Simulation summary

Q: What does HSE12s give for Cr substituting for Ni in NiB2VO6 (R-3) (1 in 4) (remark: not the ground state)?
A: The net spin moment of the cell is 14 μB and the largest spin moment on one atom is 2.671 μB.

Task: estimate the vdW-DF2 result for O-site N (site 3 of 3) in V₂O₅ (P2₁/c) (dopant: N, 10%).
Answer: net spin moment of the cell 1 μB and largest spin moment on one atom 0.734 μB

Q: What does r2SCAN+D3(BJ)-ATM give for a neutral vacancy on the Se sublattice (site 3 of 3) in Hf₂Se₃Te (P2/m) (24 atoms/cell) (remark: doubtful: the moment doesn't fit the electron count, so bands are partly filled on this k-mesh)?
A: The net spin moment of the cell is 1.703 μB and the largest spin moment on one atom is 0.210 μB.

Task: estimate the PBEsol result for Ge-site Bi (4-fold site) in SnGe₂Si₃N₈ (R3m) (1/4 substitution) (remark: doubtful).
Answer: net spin moment of the cell 0.328 μB and largest spin moment on one atom 0.087 μB

Q: What does AM05 give for Al substituting for Si (site 1 of 2) in keatite (SiO2) (P43212) (1 in 12)?
A: The net spin moment of the cell is 1 μB and the largest spin moment on one atom is 0.153 μB.

Task: estimate the LDA result for a neutral vacancy on the Sb sublattice in Cs₂TiSb₂ (Ibam) (30 atoms/cell).
Answer: net spin moment of the cell 2.999 μB and largest spin moment on one atom 1.444 μB

Q: What does r2SCAN+rVV10 give for Ag-site Mg in AgC₂N₃ (Pnma) (1/8 substitution) (remark: doubtful: it relaxed to a cell whose proportions differ from the given one's by over 8%)?
A: The net spin moment of the cell is 1 μB and the largest spin moment on one atom is 0.056 μB.

Task: estimate the r2SCAN+rVV10 result for Cu substituting for Mn in MnSe (I-4m2) (1 in 16).
Answer: net spin moment of the cell 4 μB and largest spin moment on one atom 4.360 μB

Q: What does SCAN give for neutral antisite Mg on the Hf sublattice in Mg₂HfO₄ (I4₁/amd) (28 atoms/cell)?
A: The net spin moment of the cell is 2 μB and the largest spin moment on one atom is 0.382 μB.

Task: estimate the r2SCAN result for a neutral Sb vacancy in RbK2SbBr6 (R3) (40-atom cell).
Answer: net spin moment of the cell 3 μB and largest spin moment on one atom 0.436 μB

Q: What does PBEsol give for a neutral vacancy on the Sb sublattice in Al₃As₂Sb (P6₃mc) (48 atoms/cell) (remark: doubtful: the moment doesn't fit the electron count, so bands are partly filled on this k-mesh)?
A: The net spin moment of the cell is 0.778 μB and the largest spin moment on one atom is 0.085 μB.

Q: What does r2SCAN+D3(BJ) give for a neutral vacancy on the Ag sublattice in CsAgAu₂Se₂ (C2/m) (36 atoms/cell) (remark: doubtful: the moment doesn't fit the electron count, so bands are partly filled on this k-mesh)?
A: The net spin moment of the cell is 0.670 μB and the largest spin moment on one atom is 0.113 μB.

Task: estimate the TASK result for a neutral In vacancy (site 2 of 2) in In2GaN3 (P31m) (36-atom cell).
Answer: net spin moment of the cell 3 μB and largest spin moment on one atom 0.612 μB

Q: What does r2SCAN+D3(BJ)-ATM give for neutral antisite Ga on the Sb sublattice (next to 2 Al and 2 Ga) in Ga₃AlSb₄ (C222₁) (32 atoms/cell) (remark: doubtful: the moment doesn't fit the electron count, so bands are partly filled on this k-mesh)?
A: The net spin moment of the cell is 0.887 μB and the largest spin moment on one atom is 0.109 μB.

Task: estimate the EV93 result for Be-site Pt in β-BeO (dopant: Pt, 3.12%).
Answer: net spin moment of the cell 1.997 μB and largest spin moment on one atom 1.262 μB

Q: What does PBEsol give for Ni-site W in 2H-BaNiO₃ (1/6 substitution)?
A: The net spin moment of the cell is 2 μB and the largest spin moment on one atom is 0.634 μB.

Task: estimate the PBEsol result for a neutral Sb vacancy (next to 1 Al and 3 Ga) in Ga3AlP2Sb2 (Pm) (32-atom cell) (remark: doubtful).
Answer: net spin moment of the cell 0.190 μB and largest spin moment on one atom 0.028 μB

Q: What does r2SCAN+rVV10 give for a neutral H interstitial defect in BaPbF₆ (R3̄m) (24 atoms/cell)?
A: The net spin moment of the cell is 1 μB and the largest spin moment on one atom is 0.200 μB.

Task: estimate the LDA result for Mg-site Bi (site 3 of 3) in Mg₃Cd₃S₅Se (Pm) (1/6 substitution) (remark: doubtful: the moment doesn't fit the electron count, so bands are partly filled on this k-mesh).
Answer: net spin moment of the cell 0.701 μB and largest spin moment on one atom 0.205 μB

Q: What does vdW-DF-cx give for a neutral H interstitial defect in Ca₆ZrSe₈ (Fm3̄m) (30 atoms/cell) (remark: doubtful)?
A: The net spin moment of the cell is 0.450 μB and the largest spin moment on one atom is 0.125 μB.

Q: What does PBEsol give for Ni-site Zn (next to 9 Ni and 3 Sn) in Ni₅Sn (R32) (1/20 substitution)?
A: The net spin moment of the cell is 0.001 μB and the largest spin moment on one atom is 0.000 μB.

Q: What does r2SCAN give for Al-site Ru in cubic double perovskite Sr₂AlNbO₆ (1/4 substitution)?
A: The net spin moment of the cell is 1 μB and the largest spin moment on one atom is 0.692 μB.

Task: estimate the LDA result for As substituting for S (next to 3 Cr and 1 In) in CuInCr4S8 (F-43m) (1 in 16).
Answer: net spin moment of the cell 22.91 μB and largest spin moment on one atom 3.225 μB

Task: estimate the PBEsol+SOC result for Cu-site Re in wurtz-stannite MgCu₂SiS₄ (1/8 substitution).
Answer: net spin moment of the cell 1.963 μB and largest orbital moment on one atom, in size 0.225 μB

Q: What does BLYP give for Au substituting for Li in LiLa2FeO6 (R-3) (1 in 4) (remark: not the ground state)?
A: The net spin moment of the cell is 14 μB and the largest spin moment on one atom is 2.998 μB.

Task: estimate the r2SCAN+rVV10 result for Sr-site Re in SrSnO₃ (Imma) (1/8 substitution) (remark: doubtful: the moment doesn't fit the electron count, so bands are partly filled on this k-mesh).
Answer: net spin moment of the cell 3.957 μB and largest spin moment on one atom 2.229 μB

Q: What does optB88-vdW give for O-site N (4-fold site) in Li₂HfTeO₆ (R3) (1/24 substitution)?
A: The net spin moment of the cell is 1 μB and the largest spin moment on one atom is 0.545 μB.

Q: What does PBEsol+U give for Ba-site Y (8-fold site) in Ba₆Ni₅O₁₅ (R32) (1/6 substitution)?
A: The net spin moment of the cell is 5 μB and the largest spin moment on one atom is 1.945 μB.

Q: What does PBEsol+D3(BJ) give for Al-site Cd (site 1 of 3) in In₂Ga₃Al₃N₈ (R3m) (dopant: Cd, 16.7%) (remark: doubtful: the moment doesn't fit the electron count, so bands are partly filled on this k-mesh)?
A: The net spin moment of the cell is 0.526 μB and the largest spin moment on one atom is 0.257 μB.

Task: estimate the r2SCAN+D4 result for a neutral vacancy on the P sublattice in GaB₄P₄Sb (I4̄) (30 atoms/cell).
Answer: net spin moment of the cell 0.926 μB and largest spin moment on one atom 0.290 μB

Q: What does r2SCAN+SOC give for Ag-site Gd in chalcopyrite AgInTe₂ (1/8 substitution) (remark: doubtful)?
A: The net spin moment of the cell is 7.879 μB, the largest spin moment on one atom is 6.911 μB and the largest orbital moment on one atom, in size is 0.059 μB.

Task: estimate the PBEsol result for a neutral Mn-on-Te antisite (7-fold site) in K6MnTe4 (P63mc) (44-atom cell) (remark: doubtful: the moment doesn't fit the electron count, so bands are partly filled on this k-mesh).
Answer: net spin moment of the cell 23.5 μB and largest spin moment on one atom 4.266 μB